formula; symmetry; system; theory; remark; result
(101)-oriented alpha-cristobalite SiO2 with 4.9 Q3 Si-OH surface sites per nm²; -; "band of the Si-O stretch of O bonded to Hf and Si (mixed with the bend of OH bonded to Si; the higher in wavenumber of 2 such; one mode per cell) at the reacting site after the step Hf-O-H* + SiH(NMe2)3 → Hf-O-SiH(NMe2)2* + HNMe2 (earlier: HfCl4 binds at O-H and loses Cl as HCl, then H2O replaces the grafted group's Cl with OH, releasing HCl (three times)), cell covering 1.6 square nanometres"; r²SCAN+rVV10; "such values missed their lab check in r2SCAN+rVV10; the product may have lower forms"; band position (harmonic approximation) 1059 cm-1
bare Mo(110) surface; -; band of the Si-H stretch of SiH bonded to three Mo (one mode per cell) at the reacting site after the step SiH4 → SiH3* + H*, cell covering 1.1 square nanometres; DFT (PBEsol); "such values missed their lab check in r2SCAN+rVV10; the product may have lower forms"; band position (harmonic approximation) 2129 cm-1
bare Ir(111) surface; -; band of the symmetric N-H stretch of NH2 bonded to two Ir (2 modes per cell) at the reacting site after the step N2H4 → NH2* + NH2* (N2H4 dissociates at its N-N bond), cell covering 1.0 square nanometres; DFT (PBEsol); "such values missed their lab check in r2SCAN+rVV10; the product may have lower forms"; ω_harm (intensity-weighted mean) 3313 cm-1
monoclinic HfO2; #14; niobium-hydrogen pair (Nb_Hf–H_i), charge -1, C1 symmetry, local vibrational mode: the highest of 3, mainly a stretch of Nb-H; RPBE at r²SCAN's lattice; -; harmonic wavenumber ν̃ 1712 cm-1